First-principles data

Compound  Space group  Case  Theory  Ionisation energy [eV]
barium zinc oxysulfide(112̄0) slab  P3m1  8.0 Å slab  DFT-LDA  4.6